{"formula": "Be4IrAl", "sg": "F-43m, No. 216", "xc": "DFT (LDA)", "E_f [eV/atom]": -0.6}
{"formula": "Cd3ZnSe4", "sg": "Amm2, No. 38", "xc": "WC", "E_f [eV/atom]": -0.5}